With HSE, we obtain for the vacancy-vacancy pair (V_Ga–V_As) in gallium arsenide GaAs (charge +1, spin 1/2, about Cs symmetry, nucleus: As with 3 Ga at 2.41 to 2.44 Å, 3.63 Å from the atom with the most spin, mean of 2 alike) (remark: sensitive to the k-mesh) a ⁷⁵As nuclear quadrupole coupling constant of -51.2 MHz, an EFG asymmetry parameter η of 0.36, a net spin within the atom's Voronoi cell of 0.054 electrons, a s-orbital spin population in the atom's PAW sphere of 0.006 electrons, a PAW-sphere p spin population of the atom of 0.026 electrons and an atomic d spin population ρ_d (PAW sphere) of 0.001 electrons. With PBEsol on HSE06 geometries, we obtain for the Zn-As pair (Zn_Si–As_Si) in Si (charge 0, spin 1/2, about Cs symmetry, nucleus: As with 3 Si at 2.39 Å and 1 Zn at 2.45 Å, part of the defect, 3.93 Å from the atom with the most spin) a ⁷⁵As nuclear quadrupole coupling constant of -93.7 MHz and a net spin within the atom's Voronoi cell of 0.006 electrons. Calculations on the vacancy-As pair (V_O–As_Si) in low quartz (SiO2) (charge 0, spin 1/2, about C1 symmetry, nucleus: As with 3 O at 1.77 to 1.78 Å, part of the defect, 2.93 Å from the atom with the most spin) with r2SCAN on HSE06 geometries yield a ⁷⁵As nuclear quadrupole coupling constant of -163 MHz and a net spin within the atom's Voronoi cell of 0.168 electrons. Calculations on the H-As pair (H_i–As_Si) in 4H-SiC (4H polytype, charge +1, spin 1/2, on the quasi-cubic site of Si, about Cs symmetry, nucleus: As with 3 C at 1.92 Å, part of the defect and with the most spin) with r2SCAN on HSE06 geometries (remark: this charge is never the stable one) yield a ⁷⁵As nuclear quadrupole coupling constant of 9.74 MHz and a net spin within the atom's Voronoi cell of 0.367 electrons.